Simulation summary

| Compound | Space group | Theory | Remark | net spin moment [μ_B/atom] |
|---|---|---|---|---|
| orthorhombic Al5Co6Mn | Cmmm | r²SCAN | - | 0.0 |
| rhombohedral Lu6MoO12 | R-3 | r²SCAN | - | 0.0 |
| tetragonal Zn2LaPN4 | I-42m | r2SCAN+rVV10 | - | 0.0 |
| orthorhombic Au2PdHf | Pmmn | r²SCAN | - | 0.0 |
| Dy4SnTe3 | I4/mmm | r2SCAN+rVV10 | 4f moments left out | 0.0 |
| orthorhombic Hg2CoLa6 | Amm2 | r²SCAN | - | 0.0 |
| orthorhombic ordered CaMg0.5Zn0.5 | Cmcm | r²SCAN | - | 0.0 |
| KAg3S2 | Fd-3m | r2SCAN+rVV10 | - | 0.0 |
| Sr2PdAl2 | C2/c | r²SCAN | - | 0.0 |
| orthorhombic PdLuP | Pnma | r2SCAN+rVV10 | - | 0.0 |
| monoclinic Al2Ag2TeSe3 | C2 | HSE06 | - | 0.0 |
| Cu2MgIn2S5 | Cm | r²SCAN | - | 0.0 |
| tetragonal YbSe2 | I4/mcm | r²SCAN | - | 0.0 |
| rhombohedral Sn3Se4 | R-3m | optB86b-vdW | - | 0.0 |
| cubic Cr4GeS8 | F-43m | r²SCAN | - | 0.0 |
| tetragonal CoCaSiN | P4/nmm | r²SCAN | - | 0.0 |
| orthorhombic Ta2CaB6 | Immm | r²SCAN | - | 0.0 |
| monoclinic Ti4HfN | C2/c | PBEsol | - | 0.0 |
| andalusite-type Al2GeO5 | - | r²SCAN | - | 0.0 |
| monoclinic Zn3SbBr3 | Pm | rev-vdW-DF2 | - | 0.0 |
| Mg2PdAg | P4/mmm | r²SCAN | - | 0.0 |
| triclinic Hg3GeO4 | P1 | r²SCAN | - | 0.0 |
| monoclinic Cs3NdP2O8 | P2_1/m | HSEsol | 4f moments left out | 0.0 |
| MnAlSi | I4mm | r²SCAN | - | 0.0 |
| rhombohedral ordered Mg0.5Cd0.5Po | R3m | r2SCAN+rVV10 | - | 0.0 |
| tetragonal Ga2SiTe | I-42d | HSEsol | - | 0.0 |
| orthorhombic RuB4 | Pmmn | r²SCAN | - | 0.0 |
| monoclinic Nb4C3 | C2/m | r²SCAN | - | 0.0 |
| trigonal Fe4TaHf | P-3m1 | r2SCAN+rVV10 | - | 1.3 |
| monoclinic SnFeLaCaO6 | P2_1 | r2SCAN+U | - | 0.0 |
| CuCd2GaTe4 | I-4 | HSEsol | - | 0.0 |
| ZrGeTe4 | Cmc21 | r2SCAN+D4 | - | 0.0 |